Calculated properties

When YTa$_{3}$Os$_{2}$B$_{4}$ (space group Pmmm, No. 47) is calculated with DFT (PBE), the magnetic moment is 0.00 μB/atom. When V$_{4}$O$_{4}$Cl (space group Pmmn, No. 59) is calculated with r²SCAN+rVV10, the magnetic moment is 0.00 μB/atom. We ran DFT (r2SCAN) on La2Os2Rh3B4 (space group Fmmm) and found that its magnetic moment is 0.00 μB/atom. When Cs2ScAlS4 (space group C2, monoclinic) is calculated with r²SCAN+rVV10, the magnetic moment is 0.00 μB/atom. When CsPO$_{3}$ (space group P2$_{1}$2$_{1}$2$_{1}$, No. 19) is calculated with r²SCAN+rVV10, the magnetic moment is 0.00 μB/atom. We ran r²SCAN+rVV10 on IrTe (space group P6$_{3}$/mmc, No. 194) and found that its magnetic moment is 0.00 μB/atom. When Mg2NCl (space group P63/mmc) is calculated with DFT (r2SCAN), the magnetic moment is 0.00 μB/atom. When Cs2AgBiF6 (space group Fm-3m) is calculated with DFT (r2SCAN), the magnetic moment is 0.00 μB/atom.